ZnS (P6₃mc), 5 GPa
functional: HSE
relative volume change: -5.594 %

ordered Cd₀.₂Mg₀.₈S₀.₆Te₀.₄ (Imm2)
functional: r²SCAN
bulk modulus B0: 50 GPa

InB₅PSb₅ (P3m1)
functional: r²SCAN
formation energy: 0.28 eV per atom

FeAuSb₄ (P2/m)
functional: PBEsol+DMFT
long-time d-shell moment in the paramagnet (maximum over sites): 0.457 μB
maximum equal-time d-shell moment: 1.692 μB
mass enhancement factor: 1.388

TaSn₃S₈ (P3̄m1), ε_biax = -1% in the (0001) plane
functional: rev-vdW-DF2
density of states within about 0.4 eV of the Fermi energy: 0.187 states/eV per atom
strain energy: 2.282 meV/atom
mean in-plane stress σ∥ (positive = tensile): -1.636 GPa

PbNiC₂O₆ (R3̄m), 7.5 GPa
functional: vdW-DF2
maximum local spin moment: 1.636 μB

Cu2GaFeO4 (P-6m2), +1.5% shear strain between [1-100] and [0001]
functional: HSE
maximum local spin moment: 4.172 μB
strain energy: 0.203 meV/atom
τ: 0.389 GPa

Ni₅LiP (P4/mmm), uniaxial strain ∥ [110]: +3%
functional: r²SCAN+rVV10
magnetic moment per atom: 0.17 μ_B/atom